- reaction of the SiCN model cluster Si(CH3)2(NH2)-NHSiH3 with two molecules of HF in water that breaks the Si–N bond, 3 extra explicit H2O, [preassociated etchant] = 1 M, associative mechanism: ωB97M-V/C-PCM//B3LYP-D4 (remark: this method missed its lab check; the change with temperature is unreliable; ωB97M-V's Si-N barriers are far below those from measured etch rates) log10 of the Eyring rate per bond in s⁻¹ (80 °C, 1 mol/L of preassociated etchant) 7.1
- clean β-Ga2O3(010), ordered monolayer of the amine C6H7N (R-NH2 → RNH2*, R = phenyl): r2SCAN+rVV10 on rev-vdW-DF2 geometries (remark: this kind of calculation missed its lab check) packing density with the lowest energy per molecule (out of 1.46, 2.91 and 4.37) 1.46 molecules/nm²
- CH3F* → CH3* + F* on the Mo/Si-terminated (110) surface of tetragonal MoSi2: harmonic transition-state theory on optB88-vdW//rev-vdW-DF2 (remark: the same calculation in rev-vdW-DF2 missed its lab check on barriers) log10 of the forward rate constant in s⁻¹ (200 °C) 5.6, log10 of the forward rate constant in s⁻¹ (300 °C) 7.0, log10 of the forward rate constant in s⁻¹ (400 °C) 8.0, log10 of the backward rate constant in s⁻¹ (300 °C, per site at unit coverages) -4.3, log10 of the reaction probability per collision from the gas (300 °C) -4.3
- ceria (CeO2), O vacancy (V_O), N↑ − N↓ equivalent to 0 μB at q = +2 and 1 μB at q = +1: HSE06 transition level above valence band (+2/+1) 2.94 eV, transition level below conduction band (+2/+1) 0.69 eV
- aqueous cleavage of the Ge-N bond of Ge(OH)3-NHGeH3 (a cluster model of germanium oxynitride) by water, associative reaction in pure water with 3 more waters included explicitly: LC-ωPBE-D3(BJ)/SMD//B3LYP-D4 (remark: this method missed its lab check) Gibbs energy barrier at 25 °C (largest rise from the reactants or any minimum reached first) 56.8 kJ/mol, log10 of the Eyring rate per bond in s⁻¹ (25 °C, in pure water) 2.8
- reaction Ir(acac)(CO)2* → Ir(CH3C(O)CC(CH3)O)(CO)2* + H* on Ir(211) precovered with 1.6 acac per nm², 1.82 nm² cell, acac: acetylacetonate: harmonic transition-state theory on RPBE//rev-vdW-DF2 (remark: the layer has a lower arrangement that the search missed; the layer rearranges into a higher form than its reference, and a lower one may exist; the search may have missed a lower arrangement of the layer; may be too fast, as any rise to the separated fragments isn't counted) log10 of the reaction probability per collision from the gas (300 °C, if the layer doesn't block it) -1.4
- bulk solid CdF2 (space group Fm-3m), etch reaction CdF2(s) + HI(g) → CdFI(g) + HF(g): rev-vdW-DF2//r2SCAN+rVV10 (remark: only r2SCAN+rVV10 has a lab check's verdict) overall reaction energy per atom removed 1.32 eV
- cubic C (space group #227), substitutional In atom (In_C), N↑ − N↓ equivalent to 1 μB at q = 0 and 0 μB at q = -1: HISS (remark: such values missed their lab check) relaxation energy (charge 0, from the geometry of charge -1) 0.20 eV, Huang Rhys factor (charge 0, from the geometry of charge -1) 2.4, effective phonon energy (charge 0, along the 0/-1 configuration coordinate) 83 meV, relaxation energy (charge -1, from the geometry of charge 0) 0.22 eV, Huang Rhys factor (charge -1, from the geometry of charge 0) 2.4, effective phonon energy (charge -1, along the 0/-1 configuration coordinate) 90 meV
- transfer of C2H5 from Al(C2H5)2(Cp)* to the surface, leaving Al(C2H5)(Cp)* and C2H5*, on Al/Ru-terminated RuAl(110): harmonic transition-state theory on RPBE//rev-vdW-DF2 (remark: an adsorbate's ring lies on the surface, and has nearly left its metal) log10 of the forward rate constant in s⁻¹ (200 °C) 13.0, log10 of the forward rate constant in s⁻¹ (300 °C) 13.1, log10 of the forward rate constant in s⁻¹ (400 °C) 13.1, log10 of the backward rate constant in s⁻¹ (300 °C, per site at unit coverages) 9.2
- Si(111), with one OH on each top Si atom, ordered monolayer of the aminosilane C8H21NSi (O-H* + R-SiMe2(NMe2) → O-SiMe2R* + HNMe2, R = butyl), 3.13 molecules per nm², 2 per cell: rev-vdW-DF2 (remark: not checked against measurements) reaction energy per molecule (from the uncoated surface and the gas, negative if favourable) -0.69 eV, reaction energy per area (from the uncoated surface and the gas, negative if favourable) -2.2 eV/nm²
- I/Ge(100), coverage 1.6 I nm⁻², adsorbed on the clean p(2×2) buckled-dimer reconstruction, reaction I(g) → I(surface), in-plane supercell area: 1.28 nm2: HSE06//r2SCAN+rVV10 (remark: r2SCAN+rVV10 missed its lab check on metals) mean reaction energy (from zero up to this coverage) -2.52 eV
- α-cristobalite SiO2(101) surface with 4.9 single silanol groups per nm², band of the antisymmetric C-H stretch of CH3 bonded to N (the highest in wavenumber of 3 such; 3 modes per cell) at the reacting site after the step Hf-O-H* + SiH(NMe2)3 → Hf-O-SiH(NMe2)2* + HNMe2 (earlier: HfCl4 binds at O-H and loses Cl as HCl, then H2O replaces the grafted group's Cl with OH, releasing HCl (three times)), slab model with a cell area of 1.6 nm²: rev-vdW-DF2 (remark: the product may have lower forms) mean length of the stretching bonds 1.099 Å
- 2H-MoSe2 (P63/mmc) with Sb on 6.25% of the Se sites (2.0×10²¹ cm⁻³), bulk layered crystal, periodic array of neutral dopants, at the undoped r2SCAN+rVV10 lattice, no spin-orbit coupling: TASK on r2SCAN+rVV10 geometries (remark: not checked against measurements) magnetic moment per dopant 0.79 μB, magnetic moment on Sb 0.11 μB, magnetic moment on Sb's neighbors 0.32 μB
- CF4 adsorbed on chlorinated monoclinic HfO2(-111), with 2.3 terminal Cl and 6.9 bridging Cl per nm², coverage 0.76 per nm², intact: r2SCAN+rVV10 net Bader charge on the adsorbate -0.01 e, vacuum level shift on adsorption -0.05 eV
- a-In–Ga–Zn–O with cation ratio In:Ga:Zn = 3:2:1, O atom (bonded to 2 Ga and 1 Zn; 3.85 Å from the defect) at an O vacancy with one H 2.9 Å away (charge -1; as H on metal; the missing O was bonded to 1 In, 1 Ga and 2 Zn; the metals nearest to the vacant site are Ga at 1.7 Å, In at 1.9 Å, Zn at 2.2 Å, Zn at 2.3 Å and In at 3.6 Å): LAK on r2SCAN geometries (remark: such values missed their lab check; a learned potential made the glass; it may ionize in a larger cell; metals trap two of the electrons, and in HSE06 such forms are almost never as stable as charge +1) quadrupole coupling C_Q of ¹⁷O 5.40 MHz
- parallel bilayer of CdI2-type ZnBr2 midway between AbC AbC and AbC BcA stacking, registry given bottom first, anions in caps: r2SCAN+rVV10 (remark: not checked against measurements) energy relative to AbC AbC stacking 11.15 meV per unit cell, interlayer spacing between the facing atomic planes 3.392 Å
- defect complex of N_O and H near the interface of amorphous Al2O3 on amorphous InGaZn4O7, 6.4 Å into the a-InGaZn4O7 from interface 1: r2SCAN (remark: one site in one model; the glass itself may hold the carrier; includes a wider rearrangement of the stack; an unsure charge correction; the same calculation in HSE06 missed its lab check) transition level above valence band of amorphous InGaZn4O7 (+6/+5) 0.29 eV, transition level above valence band of amorphous InGaZn4O7 (+6/+3) 0.25 eV
- V_O near the m-ZrO2(001)/a-SiO2 interface, 5.9 Å into the monoclinic ZrO2 from interface 2, at a site bonded to 3 Zr, Fermi level at the VBM of monoclinic ZrO2, against O2 molecules: HISS (remark: one site in one model; not checked against measurements) formation energy (charge +2) -2.53 eV, formation energy (charge +1) 1.83 eV, formation energy (charge 0) 6.63 eV, formation energy (charge -1) 12.44 eV, formation energy (charge -2) 18.46 eV
- V_O defect in the vicinity of the interface between Al2O3 and the Ga-terminated (001) surface of GaSb, 0.2 Å into the amorphous Al2O3 from interface 1, the upper cation-terminated (001) face of GaSb against Al2O3, total charge +1, reaction: H in the O vacancy → the vacancy + H on a nearby anion: r2SCAN + transition-state theory with a kT/h prefactor (remark: one path at one site in one model; not checked against measurements) log10 of the zero-point-corrected forward rate per second (at 125 °C) -10.0, log10 of the zero-point-corrected forward rate per second (at 400 °C) -0.4
- a single W adatom at an A step (with a square microfacet) of Pd(111): RPBE (remark: the same calculation in r2SCAN+rVV10 missed its lab check on barriers; the adatom is metastable, as it's lower once it enters or rearranges the surface; the slab's magnetism may be an artefact) hopping barrier along the step's foot 0.928 eV
- polar Pca2₁ Hf0.5Zr0.5O2 with cation-site fractions of 3.12% Zn and 3.12% W, stress-free, one Hf15Zr15ZnWO64 SQS, monodomain, 1 = long axis, 3 = polarization direction with fluorite as the nonpolar reference: HSE06 (remark: not checked against measurements) elastic constant C44 88 GPa, elastic constant C55 78 GPa, elastic constant C66 114 GPa
- clean W(110), N atom (in C8H21N2Si; bonded to 2 C and Si, and to W of the surface) of reacted SiH2(NEt2)2 (split into C8H21N2Si (on W) and H (on W)), surface concentration Γ = 0.67 nm⁻²: RPBE ΔSCF on r2SCAN+rVV10 geometries (remark: not checked against measurements; other products may be lower) core-level N 1s binding-energy shift (relative to N bonded to 2 C and Si in gaseous SiH2(NEt2)2, after adding the adsorbate-free surface's work function) 0.23 eV
- the reaction RuCl4* → RuCl3* + Cl* on Ru/Si-terminated CsCl-type RuSi(110) precovered with 7.2 CH3 per nm², 0.97 nm² cell: r2SCAN+rVV10//rev-vdW-DF2 (remark: the same calculation in rev-vdW-DF2 missed its lab check on clean surfaces' barriers; the saddle has no imaginary mode on a rigid slab; the surface itself rearranges; the layer rearranges into a higher form than its reference, and a lower one may exist; may be bound too weakly, as this method favours another spin) energy of the transition state relative to the gas-phase reactant -1.45 eV, energy of the transition state less that on the clean surface, both relative to the gas 2.81 eV
- V_Ge near the interface of HfO2 over SiO2 on Si0.75Ge0.25(001) biaxially strained to Si, at 7.3 Å into Si0.75Ge0.25 off interface 4, the Si0.75Ge0.25 (001) lower face bordering SiO2, with bonds to 1 Ge and 3 Si: r2SCAN (remark: one site in one model; a nearby site is lower; a lower state of another sort isn't counted; the defect moves or rebonds away from this site; not converged with the cell's size; the same calculation in HSE06 missed its lab check) effective correlation energy U (charge +1) 0.27 eV, effective correlation energy U (charge 0) 0.30 eV
- a shorted capacitor of polar (Pca21) HfO2 (001) between Mo(110) electrodes, 8 cation planes thick, bcc Mo strained to fit the film, abrupt single-domain model, polarization counted from cubic fluorite, with 1/2 O added for each outermost cation at its top interface, polarized away from the top interface: RPBE on r2SCAN+rVV10 geometries (remark: not checked against measurements) out-of-plane electric field in the film (negative if it opposes the polarization) 3.4 MV/cm
- gaseous IrHF, name: fluorohydridoiridium: binary-encounter-Bethe (BEB) theory on Hartree-Fock orbitals with an ωB97M-V threshold (remark: not checked against measurements; a ground state's spin is unsure) electron-impact ionization rate coefficient (Maxwellian electrons, kT = 2 eV) 1.8e-16 m³/s, electron-impact ionization rate coefficient (Maxwellian electrons, kT = 3 eV) 1.5e-15 m³/s, electron-impact ionization rate coefficient (Maxwellian electrons, kT = 5 eV) 9.7e-15 m³/s
- clean, distorted cubic TaN(100) surface, S atom (bonded to H and C, and to Ta of the surface) of intact adsorbed MeSH, surface concentration Γ = 0.65 nm⁻²: PBEsol ΔSCF on r2SCAN+rVV10 geometries (remark: its lab check passed, but had no case like this; the thin slab distorts; the surface is metastable, as it has a lower form; the slab is probably too thin, so it may be 0.4 eV off) core-level S 2p3/2 binding energy (from the Fermi level, calibrated to one measured line) 164.33 eV
- trigonal Al3Ni2 (space group #164), off-center H on Al's site, 2d Wyckoff site of Al: RPBE (remark: not checked against measurements) formation energy relative to that of H's most stable site (extreme Ni-rich limit, where a native defect costs no energy) 1.49 eV
- reactant complex of the gas-phase oxidative addition Rh(EtCp)(CO) + SiH2Cl2 → RhH(SiHCl2)(EtCp)(CO), calculated as a singlet: r2SCAN-D4//ωB97X-D3(BJ) (remark: not checked against measurements) enthalpy at 298 K relative to the separated reactants -92.4 kJ/mol
- HCl attack on a SnF3-OSn(OH)3 cluster representing SnO2 with Sn–O bond rupture in aqueous medium, 3 extra explicit H2O, [preassociated etchant] = 1 M, via initial coordination of the entering group to the metal: PBE0-D3(BJ)/SMD//B3LYP-D4 (remark: this method missed its lab check; the metal has fewer neighbors than in many solids, so may react far more easily than its film; the metal may hold too few waters; ωB97M-V's barriers on metals are below measured ones; forms with a further bridge, which can be much lower, were left out) Gibbs energy barrier at 25 °C (largest rise from the reactants or any minimum reached first) 63.6 kJ/mol, log10 of the Eyring rate per bond in s⁻¹ (25 °C, 1 mol/L of preassociated etchant) 1.6
- wurtzite GaN (space group P63mc), Cd on Ga's site next to F on N's site, charge 0, spin 1/2, about C1 symmetry, nucleus: N with 4 Ga at 1.93 to 1.95 Å, 1.94 Å from the atom with the most spin, the lower in isotropic coupling's size of 2 such: DD-PBE0 on HSE06 geometries (remark: this charge is never the stable one) isotropic ¹⁴N hyperfine coupling a 30.0 MHz, axial ¹⁴N hyperfine coupling b (A∥ = a + 2b) 3.00 MHz, quadrupole coupling eQVzz/h of ¹⁴N -0.22 MHz, net spin on the atom (in its Voronoi cell) 0.069 electrons
- gas-phase ligand-exchange reaction SiBr2(CH3)2 + Al(CH3)3 → SiBr(CH3)3 + Al(CH3)2Br: ωB97X-D3(BJ) Si-C distance (new bond in the first product) 1.86 Å, Si-C Mayer bond order (new bond in the first product) 1.16, Hirshfeld charge on the Si in the first product 0.37 e, Al-Br distance (new bond in the second product) 2.27 Å, Al-Br Mayer bond order (new bond in the second product) 1.12, Hirshfeld charge on the Al in the second product 0.55 e